Q: What does r²SCAN give for YbPd2Si in Pnma?
A: The ρλ product along the least favorable axis is 30.8 ×10⁻¹⁶ Ω m² and the charge-current spin polarization Pj is 53 %.

Task: estimate the HSE result for C16H13BrN4O4S in P-1.
Answer: theoretical minimum direct band gap 2.44 eV and theoretical band-gap energy (incl. SOC) 2.39 eV

Q: What does r²SCAN give for Y3Ag4Ge4 in Immm?
A: The bare plasma frequency ωpl is 2.95 eV, the RMS Fermi velocity is 5.62 ×10⁵ m/s, the interconnect figure of merit ρλ is 34.4 ×10⁻¹⁶ Ω m², the ωp,min is 2.17 eV, the largest intraband plasma frequency is 3.73 eV and the ρλ product along the best axis is 24.0 ×10⁻¹⁶ Ω m².

Q: What does r²SCAN+U+rVV10 shifted to the HSE06 gap give for Mn(H2PO4)2·4H2O in P-1?
A: The threshold energy for direct absorption of 1 per micrometer is 6.98 eV, the theoretical absorption onset relative to the band gap is 1.49 eV, the threshold energy for direct absorption of 10 per micrometer is 8.77 eV, the direct contribution to the absorption coefficient at 589 nm is 0.00 per μm and the photovoltaic efficiency limit of a 0.5 μm film from direct optical transitions is 0.0 %.